monoclinic InScY6N8 (C2/m), +2% biaxial strain in the (001) plane; r²SCAN; longest Sc bond length in the first coordination shell 2.380 angstrom; out-of-plane strain ε⊥ for the (001) orientation -1.064 %
rhombohedral IrLu3O6 (R-3); LAK; calculated minimum direct energy gap 2.707 eV
tetragonal CrCs2ClBr5 (I4mm), spins alternating (001) planes; r²SCAN; total magnetic moment per atom 0.00 μB/atom
monoclinic MgSnO2 (P21/m), on the lattice of SnCdO2; PBEsol; calculated minimum direct energy gap 2.001 eV
orthorhombic SnO (Pca21), +1.5% uniaxial strain along [100]; SCAN+rVV10; calculated minimum direct energy gap 2.260 eV [measured: unstrained SnO (P4/nmm): smallest direct gap 2.27 eV]
orthorhombic ordered Mg0.5Zn0.5S (Pmc21); HSE06; cell volume per atom 21.3 Å^3/atom
orthorhombic TiN2 (Pnnm); r²SCAN; DOS within ~0.2 eV of EF 0.124 states/eV per atom
LiS8 (Cm); r²SCAN; cell volume per atom 22.1 Å^3/atom
tetragonal NdSb2O4Cl (P4/mmm); PBEsol; spin polarisation of the electronic states near the Fermi level 97.25 %; maximum atom-resolved spin moment 2.784 μB
hexagonal ScCsS2 (P63/mmc); PBEsol; calculated minimum direct energy gap 2.469 eV
orthorhombic MoAsP (Pca21), +1% biaxial strain in the (001) plane; r²SCAN; DOS within ~0.4 eV of EF 0.233 states/eV per atom; strain-induced change in total energy 3.243 meV per atom; average in-plane stress (tensile positive) 3.245 GPa
Sc3ZrPt2 (P4/mmm); HSE06; ΔEf -0.92 eV per atom
tetragonal Au8Ge (I4/mmm); PBEsol; elastic constant C44 27.36 GPa; Hill-averaged Poisson ratio 0.456
rhombohedral Pd8Zr3La3 (R3), on the lattice of La3Y3Pd8; rVV10+SOC; DOS within ~0.4 eV of EF 0.734 states/eV per atom
cubic Sn3Y (Pm-3m), on the lattice of USn3; r²SCAN; calculated E_gap 0.00 eV
orthorhombic RhTi3 (Cmcm); HSE06 (remark: without LO-TO splitting); highest optical phonon frequency at Γ 359 cm^-1
tetragonal ordered GaP0.875Sb0.125 (I-42m), +1.6% biaxial strain in the (001) plane; PET-OMAD-S (machine-learned potential); cell volume per atom 21.3 Å^3/atom
Ni2SnSb (P-6m2), +0.75% biaxial strain in the (11-20) plane; LAK; cell volume per atom 18.1 Å^3/atom
cubic ZrPbSe3 (Pm-3m); MACE-MPA-0 (machine-learned potential); cell volume per atom 28.5 Å^3/atom
Ca2Ga2O5 (Ima2), +1.2% uniaxial strain along [010]; r²SCAN; strong-absorption edge at α = 10 × 10⁴ cm⁻¹ 4.881 eV; R(589 nm) 10.14 %; index of refraction n for 589 nm light 1.935; absorption index k at 589 nm 0.000; index of refraction n for 193 nm light 2.348; absorption index k at 193 nm 0.422
orthorhombic Co2Fe3Pd2 (Imm2); MACE-MPA-0 (machine-learned potential); GH 56.57 GPa; polycrystalline Young's modulus (Hill) 151.6 GPa; Hill-averaged Poisson ratio 0.340; longitudinal wave speed cL in a polycrystal 5.045 km/s; vt (polycrystal) 2.487 km/s; Debye temperature ΘD from the average sound velocity 354.2 K
triclinic BiBaLiICl5 (P1); LDA; effective mass of electrons 0.72 m_e
ZrMnPt2 (Pmmm); MS-B86bl (remark: not the ground state); total magnetic moment per atom 0.00 μB/atom
rhombohedral ZrMnY2S6 (R3), spins parallel; LDA; maximum atom-resolved spin moment 4.201 μB
triclinic Mo2TiHfO10 (P-1); r²SCAN; volumetric mass density 4.493 g/cm^3; nearest-neighbor distance averaged over all atoms 1.794 angstrom; unit-cell edge length a 5.604 angstrom; b 5.769 angstrom; cell length c 7.531 angstrom; average nearest-neighbor distance at the 6-coordinate Ti site 1.971 angstrom
cubic AlMnRuZr (F-43m); MACE-MPA-0 (machine-learned potential); ΔEf -0.45 eV per atom
C4H12Br4FeAs (F-43m); r2SCAN+rVV10; mh* (harmonic average over directions) 1.304 m_e; maximum atom-resolved spin moment 3.861 μB
tetragonal Re4W2Ta (I4mm); PET-MAD-S 1.6 (machine-learned potential); B0 241 GPa
Pt2SiSn (Fdd2); HSE06; DOS within ~0.4 eV of EF 0.300 states/eV per atom
rhombohedral AlTlF6 (R-3); WC; calculated E_gap 3.17 eV
triclinic VAg2BaTeS2Se (P1), on the lattice of BaAg2HfTeS2Se; LDA; total magnetic moment per atom 0.12 μB/atom
orthorhombic SnZnAg2S4 (Fmm2); MACE-MPA-0 (machine-learned potential); cell volume per atom 23.6 Å^3/atom